Computed values

We ran DFT (r2SCAN) on an O atom (bonded to 2 Ga and 1 Zn; 3.02 Å from the defect) at interstitial H (charge -1; as H on metal; nearest metals Zn at 1.7 Å, In at 1.9 Å, Zn at 2.6 Å, Ga at 2.8 Å and Ga at 3.0 Å) in a-InGaZnO4 model prepared by cooling at 270 K/ps (remark: such values missed their lab check; a learned potential made the glass; usually not the lowest form at this charge) and found that its C_Q(¹⁷O) is 5.09 MHz and its electric field gradient asymmetry parameter is 0.64.